Compound	Case	Theory	Remark	Energy of the crystal that it was cut from relative to the bulk monoclinic (P21/c) phase [meV per cation]
unsupported (001) nanosheet comprising 6 cationic layers of t-ZrO$_{2}$ (P42/nmc)	indexed on a 3.6 × 3.6 × 5.2 Å cell, with 4 H2O taken up on each face per 26 Å² cell	r2SCAN on r2SCAN+rVV10 geometries	not checked against measurements	79.8
vacuum-separated Hf$_{0.5}$Zr$_{0.5}$O$_{2}$ (011) slab containing 5 cation planes and constructed from the antipolar orthorhombic structure (space group Pbca)	indexed on a 10.0 × 5.2 × 5.1 Å cell, Hf and Zr in alternate planes, bare	r2SCAN on r2SCAN+rVV10 geometries	not checked against measurements	40.9
Pca2_1 HfO$_{2}$ (001) slab in vacuum (6 cation layers)	polar axis c, with 2 × (O replaced by 2 F) on each face per 26 Å² cell, faces named by its polarization as cut	one-shot HSE06 on r2SCAN+rVV10 orbitals and geometries	not checked against measurements	71.9